Simulation summary

crystal & case & functional & remark & thermochemical threshold at 0 K [eV] \\
\hline
gas-phase electron–SiFI collision process yielding the SiF⁺ fragment ion, a neutral I atom and 2 free electrons & - & B2GP-PLYP-D3(BJ)//ωB97X-D3(BJ) & not checked against measurements & 10.40 \\
gas-phase electron–SbFCl2 collision process yielding the SbCl2⁺ fragment ion, a neutral F atom and 2 free electrons & - & B2GP-PLYP-D3(BJ)//ωB97X-D3(BJ) & not checked against measurements & 12.87 \\
gas-phase dissociative ionization e⁻ + SiH3Et → SiH3 + C2H5⁺ + 2 e⁻ & - & CCSD(T)//ωB97X-D3(BJ) & not checked against measurements & 11.66 \\
gas-phase dissociative electron attachment e⁻ + HiPr-fmd → CH3CHNCHNHCH(CH3)2⁻ + CH3 & parent molecule: N,N'-diisopropylformamidine & ωB97M-V//ωB97X-D3(BJ) & not checked against measurements & 3.30 \\
gas-phase dissociative ionization e⁻ + SeCl(NEtMe) → SeCl + NEtMe⁺ (rearranged) + 2 e⁻ & - & PBE0-D3(BJ)//ωB97X-D3(BJ) & not checked against measurements & 7.54 \\
the gas-phase dissociative electron attachment e⁻ + RhF3 → RhF2⁻ + F & - & PBE0-D3(BJ)//ωB97X-D3(BJ) & not checked against measurements & 0.10 \\
the gas-phase ion-pair formation e⁻ + PtOF → PtO⁺ + F⁻ + e⁻ & - & r2SCAN-D4//ωB97X-D3(BJ) & not checked against measurements; a ground state's spin is unsure & 10.69 \\
the gas-phase dissociative ionization e⁻ + HfEt(NMe2)3 → Hf(NMe2)3⁺ + C2H5 + 2 e⁻ & - & r2SCAN-D4//ωB97X-D3(BJ) & not checked against measurements & 8.19 \\
the gas-phase dissociative ionization e⁻ + AcOtBu → OtBu⁺ (rearranged) + CH3CO + 2 e⁻ & parent molecule: tert-butyl acetate & r2SCAN-D4//ωB97X-D3(BJ) & - & 9.92 \\
gas-phase electron-impact dissociative ionization Sn(SiCl3)Cl3 + e⁻ → Cl⁺ + Sn(SiCl3)Cl2 + 2e⁻ & - & PBE0-D3(BJ)//ωB97X-D3(BJ) & not checked against measurements & 16.54 \\
capture of a free electron by vapor-phase ZrF3(OH) with dissociation to ZrF3⁻ + OH & - & B2GP-PLYP-D3(BJ)//ωB97X-D3(BJ) & not checked against measurements & 4.54 \\
the gas-phase dissociative electron attachment e⁻ + Zn(OH)2 → Zn(OH)⁻ + OH & - & r2SCAN-D4//ωB97X-D3(BJ) & not checked against measurements & 2.62 \\